Simulation summary

compound, case, theory, remark, result
a free-standing (100) film of 6 cation layers cut from polar orthorhombic (Pca21) HfO2, "polar axis c, 1×2 cell, bare, doped with 2 In for Hf and 1 O vacancy per 51 Å² cell, dopants in the outermost cation layer", r²SCAN+rVV10, not checked against measurements; the doped film is only metastable; the k-mesh can miss a band edge, IE (dopant-side face) 7.53 eV; ionization energy at the surface far from the dopants 7.67 eV; dopant-side electron affinity 4.59 eV; electron affinity (EA) at the face farther from the dopants 4.73 eV; calculated E_gap (counting any surface states) 2.94 eV
"freestanding (111)-oriented Hf0.5Zr0.5O2 thin film 10 cation layers thick, cut from the ferroelectric orthorhombic Pca2_1 phase", "spontaneous polarization along c, Hf/Zr/Hf/Zr plane sequence, 4 H2O/45 Å² adsorbed on each face, 1 H⁺/45 Å² shifted from the + face to the − face", one-shot HSE06 on r²SCAN+rVV10 orbitals and geometries, not checked against measurements; some molecules are loosely bound and turn easily; sensitive to the arrangement of H; the k-mesh can miss a band edge, ionization potential of the positively poled surface 6.50 eV; ionization potential (IP) of the negative polar face 5.65 eV; electron affinity (positive polarization face) 1.36 eV; electron affinity E_vac − E_C on the side with negative bound polarization charge 0.51 eV; calculated E_gap (counting any surface states) 5.14 eV
unsupported (110) slab of rutile TiO2 (space group P42/mnm) containing 6 cation layers, "2×1, bare, 1 Sr for Ti and 1 O vacancy per cell (38 Å²), dopants in the cation layer just beneath the outermost one", r²SCAN+rVV10, not checked against measurements; the k-mesh can miss a band edge, IE (dopant-side face) 8.00 eV; ionization energy at the surface far from the dopants 7.66 eV; dopant-side electron affinity 5.66 eV; electron affinity (EA) at the face farther from the dopants 5.32 eV; calculated E_gap (counting any surface states) 2.34 eV
"free-standing rs-ZnO(100) (bulk space group Fm-3m, thickness of 8 cation layers)", "(2×2) cell, 2 HF(ads)/36 Å² on each side", r²SCAN+rVV10, not checked against measurements; sensitive to the arrangement of H; the k-mesh can miss a band edge, ionization energy averaged over both surfaces 4.33 eV; EA (average of both surfaces) 2.86 eV; calculated E_gap (counting any surface states) 1.46 eV
"freestanding (111)-oriented Hf0.5Zr0.5O2 thin film 6 cation layers thick, cut from the ferroelectric orthorhombic Pca2_1 phase", "polar axis c, Hf and Zr in alternate planes, with 1 × (OH⁻ added on the positive face and H⁺ added on the negative face), doped with 1 Ge for Hf per 45 Å² cell, dopants in the middle layers", one-shot HSE06 on r²SCAN+rVV10 orbitals and geometries, not checked against measurements; sensitive to the arrangement of H; the k-mesh can miss a band edge, ionization potential of the positively poled surface 7.36 eV; ionization potential (IP) of the negative polar face 6.45 eV; electron affinity (positive polarization face) 2.37 eV; electron affinity E_vac − E_C on the side with negative bound polarization charge 1.46 eV; calculated E_gap (counting any surface states) 4.99 eV
a free-standing (001) film of 6 cation layers cut from tetragonal (P42/nmc) HfO2, "indexed on a 3.6 × 3.6 × 5.2 Å cell, with 4 H2O taken up on each face per 25 Å² cell", one-shot HSE06 on r²SCAN+rVV10 orbitals and geometries, this method missed its lab check; it may have no barrier to the lower form; some molecules are loosely bound and turn easily; sensitive to the arrangement of H; only metastable; the k-mesh can miss a band edge, "IP (bulk VBM, average of both sides) 8.25 eV"
substrate-free film of 7 cation layers cut parallel to (0001) from a wurtzite-type ZnO crystal (P63mc), "2 × 2, OH⁻ and H⁺ adsorbed on the positive and negative faces respectively, 2 of each per cell, 1 Mg for Zn per 36 Å² cell in the outermost cation layer on the negative side", one-shot HSE06 on r²SCAN+rVV10 orbitals and geometries, not checked against measurements; sensitive to the arrangement of H; the k-mesh can miss a band edge, ionization potential of the positively poled surface 5.31 eV; ionization potential (IP) of the negative polar face 5.64 eV; electron affinity (positive polarization face) 2.70 eV; electron affinity E_vac − E_C on the side with negative bound polarization charge 3.02 eV; calculated E_gap (counting any surface states) 2.62 eV
"freestanding (111)-oriented ZrO2 thin film 6 cation layers thick, cut from the ferroelectric orthorhombic Pca2_1 phase", "polarized along c, with OH⁻ and H⁺ bound to the positive and negative surfaces respectively, each at a coverage of 1 per 46 Å²", r²SCAN+rVV10, the same calculation in HSE06 missed its lab check; sensitive to the arrangement of H; the k-mesh can miss a band edge, ionisation energy from the bulk band edge (polarisation's positive face) 6.88 eV; ionization energy from the bulk VBM at the negative polar surface 6.44 eV
"freestanding Hf0.5Zr0.5O2 membrane with (001) faces and 6 cation layers, derived from the monoclinic P21/c polymorph", "Hf and Zr in alternate planes, 2×1 cell, bare, doped with 1 Ta for Hf and 1 N for O per 53 Å² cell, dopants in the second cation layer at the face with the lower vacuum level before doping", r²SCAN+rVV10, not checked against measurements; the k-mesh can miss a band edge, "vacuum level minus VBM at the face whose vacuum level was higher before doping 8.02 eV; IE at the face with the lower vacuum level in the undoped film 7.33 eV; electron affinity at the face with the higher vacuum level before doping 3.96 eV; χ, face with the lower vacuum level pre-doping 3.26 eV; calculated E_gap (counting any surface states) 4.07 eV"
"freestanding ZrO2 membrane with (001) faces and 6 cation layers, derived from the monoclinic P21/c polymorph", "bare 2×1 supercell of 54 Å² with 1 Ge substituting for Zr, dopants at mid-film", r²SCAN+rVV10, not checked against measurements; the doped film is only metastable; the k-mesh can miss a band edge, depth of the valence band maximum below the higher of the two surface vacuum levels 8.18 eV; ionization potential (IP) at the face with the lower vacuum level 8.02 eV; E_EA on the high-vacuum-level side of the film 3.99 eV; electron affinity (EA) on the lower-vacuum-level side 3.84 eV; calculated E_gap (counting any surface states) 4.18 eV
a free-standing (-111) film of 6 cation layers cut from monoclinic (P21/c) Hf0.5Zr0.5O2, "Hf and Zr in alternate planes, with 2 H2O taken up on each face, doped with 1 Si for Hf per 44 Å² cell, dopants in the middle layers", r²SCAN+rVV10, not checked against measurements; sensitive to the arrangement of H; the k-mesh can miss a band edge, "vacuum level minus VBM at the face whose vacuum level was higher before doping 6.16 eV; IE at the face with the lower vacuum level in the undoped film 6.60 eV; electron affinity at the face with the higher vacuum level before doping 2.09 eV; χ, face with the lower vacuum level pre-doping 2.54 eV; calculated E_gap (counting any surface states) 4.07 eV"
free-standing 4-cation-layer (0001) slab of hexagonal P-3m1 La2O3, "3 NH3 adsorbed per side per 53 Å², (2×2) surface unit cell, indices of the 3.9 × 3.9 × 6.1 Å bulk cell", r²SCAN+rVV10, the same calculation in HSE06 missed its lab check; sensitive to the arrangement of H; the k-mesh can miss a band edge, "IP (bulk VBM, average of both sides) 3.88 eV"